At the HSE06 level, a neutral vacant Tl site (Va_Tl) (site 1 of 3) in Sr5Tl3 [Fmmm] (thallium-rich, 32 atoms/cell) (remark: doubtful: it includes the strain energy of another functional's geometry) shows an E_f of 1.32 eV. At the HSE06 level, a neutral vacant Ge site (Va_Ge) (4-fold site) in Zr2Ge3SiN8 [Imm2] (28-atom cell, chemical potentials of the pure elements) (remark: doubtful: it includes the strain energy of another functional's geometry) shows an E_f of 7.36 eV. According to SG4, neutral Cu on the Ru site (Cu_Ru) (site 1 of 3) in Ti4TaRu3Cu2 [Cm] (30-atom cell, chemical potentials of the pure elements) (remark: doubtful: it includes the strain energy of another functional's geometry) has an E_f of 1.01 eV. According to vdW-DF-C09, the neutral H interstitial (H_i) in ScAl5N6 [P-4m2] (48-atom cell, chemical potentials of the pure elements) (remark: doubtful: it includes the strain energy of another functional's geometry) has an E_f of 1.65 eV. According to PBEsol, neutral Sr on the Ti site (Sr_Ti) in Sr3TaTi2O9 [P-3m1] (45-atom cell, chemical potentials of the pure elements) has an E_f of 3.81 eV. According to MACE-MPA-0 (machine-learned potential), a neutral Pd-on-Pt antisite in MgPtPdAu [Pmmm] (32-atom cell, from the pure elements) has an E_f of -0.05 eV. At the r2SCAN+D3(BJ) level, neutral Te on the S site (Te_S) (next to 3 Bi and 3 Sb) in Bi3SbS3Te3 [Cm] (30-atom cell, chemical potentials of the pure elements) shows an E_f of 0.66 eV. At the r2SCAN+D3(BJ) level, a neutral vacant Ga site (Va_Ga) in AgGaGeSe4 [I-4] (56-atom cell, chemical potentials of the pure elements) shows an E_f of 3.71 eV. According to mBEEF, the neutral N interstitial (N_i) in Ti2Ni [I4/mcm] (nickel-rich, 24 atoms/cell) (remark: doubtful: it includes the strain energy of another functional's geometry) has an E_f of -2.34 eV. According to LDA, a neutral vacant O site (Va_O) in IrO3 [R-3c] (oxygen-rich, 32 atoms/cell) (remark: doubtful: it includes the strain energy of another functional's geometry) has an E_f of 3.04 eV. At the HSE06 level, a neutral As vacancy (5-fold site) in Ca2Cu4GeAs3 [P-4m2] (30-atom cell, from the pure elements) (remark: doubtful: it includes the strain energy of another functional's geometry) shows an E_f of 2.63 eV. According to LDA, the neutral H interstitial (H_i) in Sc4AuSe3 [P2/c] (32-atom cell, chemical potentials of the pure elements) (remark: doubtful: it includes the strain energy of another functional's geometry) has an E_f of -0.35 eV. At the HSE06 level, a neutral vacant N site (Va_N) (site 3 of 8) in Sc4InGa3N8 [P3m1] (48-atom cell, chemical potentials of the pure elements) (remark: doubtful: it includes the strain energy of another functional's geometry) shows an E_f of 4.80 eV. At the LAK level, a neutral vacant Hf site (Va_Hf) (next to 3 P) in Hf4Bi2AsP [P-3m1] (32-atom cell, chemical potentials of the pure elements) (remark: doubtful: it includes the strain energy of another functional's geometry) shows an E_f of 1.82 eV. According to r2SCAN+rVV10, a neutral Pb-on-Te antisite (site 2 of 3) in Pb7STe6 [P-1] (28-atom cell, from the pure elements) has an E_f of 2.42 eV. At the LDA level, a neutral vacant In site (Va_In) (site 1 of 2) in In2Ga2S3Te [P3m1] (32-atom cell, chemical potentials of the pure elements) (remark: doubtful: it includes the strain energy of another functional's geometry) shows an E_f of 3.39 eV. At the r2SCAN level, a neutral vacant Ti site (Va_Ti) in Ba2TiTaO6 [Fm-3m] (40-atom cell, chemical potentials of the pure elements) shows an E_f of 5.16 eV. According to HSE06, a neutral Te-on-In antisite in CuInTe2 [R3m] (28-atom cell, from the pure elements) (remark: doubtful: it includes the strain energy of another functional's geometry) has an E_f of 2.31 eV. At the optPBE-vdW level, neutral Zr on the Cu site (Zr_Cu) in ZrCu4Zn [F-43m] (24-atom cell, chemical potentials of the pure elements) shows an E_f of 1.79 eV. According to r2SCAN+rVV10, a neutral H interstitial in Ti2Rh9Cu [P4/mmm] (48-atom cell, from the pure elements) (remark: doubtful: it includes the strain energy of another functional's geometry) has an E_f of -0.12 eV. At the HSE06 level, neutral Zn on the vanadium site (Zn_V) in VZn7 [Fm-3m] (vanadium-rich, 32 atoms/cell) (remark: doubtful: it includes the strain energy of another functional's geometry) shows an E_f of 0.05 eV. According to r2SCAN+rVV10, a neutral O self-interstitial (O_i) in Pb2AlTaO6 [Fm-3m] (30-atom cell, chemical potentials of the pure elements) has an E_f of 1.98 eV. According to AM05, the neutral H interstitial (H_i) in HfTiGe2O8 [P2] (24-atom cell, chemical potentials of the pure elements) (remark: doubtful: it includes the strain energy of another functional's geometry) has an E_f of 0.83 eV. According to MS1, a neutral vacant Bi site (Va_Bi) (10-fold site) in YRh2Bi2 [Pmmn] (30-atom cell, chemical potentials of the pure elements) (remark: doubtful: it includes the strain energy of another functional's geometry) has an E_f of 1.43 eV.